Computed values

In3Ga4As7 in R3, neutral V_As center (site 1 of 3), 28-atom cell, from the pure elements by r2SCAN -> E_f 3.10 eV
magnesium scandium selenide spinel by r2SCAN -> hole effective mass (harmonic mean over directions) 0.461 m_e
Cd3Zn2Se3S2 in Cm by PET-OMat-S (machine-learned potential) -> incompressibility 51 GPa
Ag4BiSb in F-43m by HSE06 -> D(E) averaged from about 0.4 eV below to about 0.4 eV above E_F 0.330 states/eV per atom
Mg3SSe2 (100) in Immm, 5.7 Å film by HSE06 -> mean nearest-neighbor separation 2.591 angstrom, distance between the top and bottom atomic planes of the slab 3.917 angstrom, smallest interatomic separation 2.494 angstrom
Mg3Pd4Al in I4/mmm, neutral Al_Pd center, 32-atom cell by mBEEF -> D(E) averaged from about 0.4 eV below to about 0.4 eV above E_F 0.346 states/eV per atom
FeNiB in Pnma, O_B center, 1 in 8 by LDA (remark: doubtful: it includes the strain energy of another functional's geometry) -> substitution energy 0.42 eV
Cu3AsS4 in P-43m, Cd_Cu center, 1 in 12 by PET-OMat-S (machine-learned potential) -> substitution energy -0.20 eV
Cd5Zn2S6Se in R3m, neutral Cd vacancy (site 2 of 5), 42-atom cell by r2SCAN -> mean radial shift ⟨Δr⟩ of the defect's first neighbours (negative if inward) -0.140 angstrom, largest atomic shift in the host crystal 0.161 angstrom
TiS2 in I41/amd, Re substituting for Ti, 1 in 8 by HSE06 (remark: doubtful: the moment doesn't fit the electron count, so bands are partly filled on this k-mesh) -> computed energy gap between occupied and unoccupied states 0.000 eV, total magnetization of the cell 2.501 Bohr magnetons, maximum site-projected spin moment 2.051 Bohr magnetons
MgZn2HgSeTe3 in Pm by GW (G₀W₀@r²SCAN) -> computed E_g 1.72 eV
CaCuSn (10-10) in P-62m, 6.4 Å film by PBEsol -> D(E) averaged from about 0.2 eV below to about 0.2 eV above E_F 0.667 states/eV per atom
PtSeTe in P3m1, neutral V_Se center (site 4 of 5), 45-atom cell by optPBE-vdW -> D(E) averaged from about 0.4 eV below to about 0.4 eV above E_F 0.379 states/eV per atom
Ag2TlAsS4 in I222 by HISS -> computed E_g 2.10 eV
Ca3MgS4 in Cmmm by HSE06 -> computed E_g 3.59 eV
Y2Ga3Al3 in Pmmm, neutral V_Y center, 32-atom cell by r2SCAN -> D(E) averaged from about 0.4 eV below to about 0.4 eV above E_F 0.345 states/eV per atom